Simulation summary

compound, symmetry, system, functional, remark, result, observed
Sc4CSeS2, Imma, ordered Imma structure with 46% unlike-atom pairs, HSE06, -, computed band gap 0.00 eV, -
alpha-germanium monoselenide, Pnma, uniaxially strained by -1.5% along [010], r2SCAN+rVV10, -, electron effective mass 0.25 m_e, -
LiCuZnHfS4, P222, "+2% uniaxial strain along [010], other dimensions held", HLE16, -, hole mass (harmonic mean over directions) 2.287 m_e, -
Pd4Au4Ge, I4/mmm, -, r²SCAN, -, computed band gap 0.00 eV, -
Ti5Mg3, Cmmm, -, PET-OMAD-S (machine-learned potential), -, shear modulus (Hill average) 36.19 GPa; Young's modulus (Hill average) 93.96 GPa; Poisson's ratio (Hill average) 0.298; longitudinal speed of sound in a polycrystal 5.885 km/s; transverse speed of sound in a polycrystal 3.157 km/s; elastic Debye temperature 401.6 K, -
AlNi2Ta2, P4/mbm, -, EAM (force field), without LO-TO splitting, highest zone-center phonon 306 cm-1, -
Ga5NAs3Sb, R3m, -, r²SCAN, -, formation energy -0.20 eV/atom, -
C10H7F2N3O, P-1, 1.5 GPa, r2SCAN+D3(BJ), doubtful, hole mass (harmonic mean over directions) 1.928 m_e, -
MgHg3CdSe5, Imm2, -, PBEsol, -, reflectance at 589 nm 32.40 %; refractive index at 589 nm 3.316; extinction coefficient at 589 nm 0.997; refractive index at 193 nm 2.190; extinction coefficient at 193 nm 1.637, -
Li4Pd2GaAl, P-6m2, -, PBEsol, -, formation energy -0.42 eV/atom, -
PbTiSn2O6, P4mm, -, r²SCAN, -, computed band gap 0.96 eV, -
RhCo7, Fm-3m, +4.5% biaxial strain in the (001) plane, PBEsol, -, volume 11.2 Å³/atom, -
In4HgPd, P4/mmm, in the unit cell of PdZnIn4, LDA+SOC, -, computed band gap 0.00 eV, -
MoS3 (molybdenum trisulphide), Pbcn, -, r²SCAN, -, computed band gap 1.17 eV, -
C2H6Se6, P21/c, -, vdW-DF-C09, -, computed band gap 0.49 eV, -
MgCdS2, Pmc21, -, r²SCAN, -, volume 24.0 Å³/atom, -
Ga2MgSiAs4, C2, -, LC-ωPBE, -, computed band gap 5.79 eV, -
In8Rh4Ni2SrBa, P2/m, -, PBEsol, -, density of states within about 0.4 eV of the Fermi level 0.548 states/eV per atom; shear modulus (Hill average) 28.15 GPa; Young's modulus (Hill average) 74.70 GPa; Poisson's ratio (Hill average) 0.327; longitudinal speed of sound in a polycrystal 3.653 km/s; transverse speed of sound in a polycrystal 1.852 km/s, -
Pt5CrP, P4/mmm, spin-parallel state, PBEsol, -, density of states within about 0.4 eV of the Fermi level 0.743 states/eV per atom; spin polarisation near the Fermi level 70.81 %; largest spin moment on one atom 2.963 μB, -
Na2LiRhH6, P-3m1, -, LDA, -, lowest optical phonon at the zone centre (negative if imaginary) 139.2 cm⁻¹, -
NiFe2W, P4/mmm, +1.6% (001) biaxial strain, PBEsol, -, volume 11.6 Å³/atom, -
AsS, Fm-3m, at 4.5 GPa, HSE06+D3(BJ), -, density of states within about 0.2 eV of the Fermi level 0.490 states/eV per atom; mean Fermi velocity 14.10 10⁵ m/s, -
Zn7Se6Te, R3m, -, r²SCAN, -, lattice constant a 4.053 Å; lattice constant c 69.47 Å; density 5.338 g/cm³; mean distance to the nearest neighbour 2.462 Å, -
ScHf2N, R3m, -, PET-OMAD-S (machine-learned potential), -, bulk modulus 114 GPa, -
CsHgAlF6, P312, -, SCAN, -, computed smallest direct gap 3.890 eV, -
Cu2Rh7Sr3, R-3m, -, AM05, doubtful: it includes the strain energy of another functional's geometry, formation energy -0.08 eV/atom, -
NiPdSrSi5, Imm2, -, r²SCAN, -, volume 16.5 Å³/atom, -
Au2PtCd3, P4/mmm, -, OFR2, -, volume 17.8 Å³/atom, -
Ru3WZr2Si3, Amm2, -, PBEsol, -, density of states within about 0.2 eV of the Fermi level 0.567 states/eV per atom, -
chalcopyrite cadmium germanium phosphide, I-42d, "under biaxial strain of +2.4% in the (110) plane, other dimensions fixed", DD-r2SCANH, -, computed band gap 1.28 eV, unstrained CdGeP2 (I-42d): band gap 1.8 eV (0 K)
SnNiErLi, F-43m, -, r²SCAN, -, formation energy -0.71 eV/atom, -
Sr2Ir, Fm-3m, -, r2SCAN-L, -, volume 31.8 Å³/atom, -